Calculated properties

Calculations on triclinic C$_{28}$H$_{24}$Cl$_2$CuN$_{16}$O$_8$ (P$\bar{1}$) with r²SCAN+rVV10 yield a site-resolved magnetic moment (Cu) of 0.66 Bohr magnetons. Calculations on the 119Sn Mössbauer spectrum of orthorhombic Y$_2$In$_3$Sn$_3$ (Pmmm) with r²SCAN yield a mean IS (vs. CaSnO$_3$ or SnO$_2$) of 2.40 mm/s. Calculations on monoclinic NaBaPdF$_6$ (C2) with r²SCAN yield a principal EFG component V$_{zz}$ at the Na site of 0.58 ×10²¹ V/m², a η$_Q$(Na) of 0.85, a modulus of the sodium nuclear quadrupole coupling e²Qq/h of 1.46 MHz, a highest pure quadrupole resonance frequency of sodium of 0.817 MHz, a principal EFG component V$_{zz}$ at the Ba site of -6.27 ×10²¹ V/m² and a η$_Q$(Ba) of 0.55. With r²SCAN, we obtain for rhombohedral Sc$_2$RuGa$_3$ (R$\bar{3}$m) a R(450 nm) of 45 %, a R(550 nm) of 47 %, a R(633 nm) of 50 % and a R(650 nm) of 51 %.